DFT results

compound, symmetry, case, functional, remark, result, experiment
C5H3I2N, Fmm2, -, LDA, -, calculated lowest direct bandgap 3.197 eV, -
PtAg6, I4/mmm, -, HSE06, -, electronic DOS in a window of about ±0.2 eV centered on the Fermi energy 0.236 states/eV per atom, -
Ta2W3Sn, Cmmm, -, LDA, doubtful: it includes the strain energy of another functional's geometry, formation energy from the elements 0.13 eV per atom, -
Sr4Ga3Ge, Pmm2, -, PBEsol, -, electronic DOS in a window of about ±0.2 eV centered on the Fermi energy 0.749 states/eV per atom, -
Co2AlGa2, P-3m1, -, r2SCAN, -, formation energy from the elements -0.24 eV per atom, -
Sc3HfZn4, P4/mmm, -, MACE-MPA-0 (machine-learned potential), -, c44 70.51 GPa; Poisson's ratio (Voigt–Reuss–Hill average) 0.244; longitudinal wave velocity of the polycrystalline aggregate 4.435 km/s; aggregate shear-wave velocity VS 2.582 km/s; elastic Debye temperature θD 323.1 K, -
La3CeCu2O8, Amm2, pressurized to 6 GPa, BEEF-vdW, -, spin polarization near the Fermi level 16.87 %; maximum spin magnetic moment on a single atom 0.157 Bohr magnetons, -
Ru2RhAl4, R-3m, -, HSE06, -, mean atomic volume 14.5 Å3/atom, -
alpha-gallium(III) oxide, -, shear strain of +4.5% between the [11-20] and [1-100] directions, WC, -, calculated band gap 2.65 eV, "unstrained Ga2O3 (α, corundum, R-3c): band gap = 5.1 eV"
V2ReAl, P42/mmc, -, PBEsol, -, electronic DOS in a window of about ±0.2 eV centered on the Fermi energy 0.559 states/eV per atom, -
HfNiC2, P4/nmm, -, HSE06, -, formation energy from the elements -0.28 eV per atom, -
HfZr2Ni4Ge4, Immm, -, PBEsol, without LO-TO splitting, highest optical phonon frequency at Γ 294 cm⁻¹, -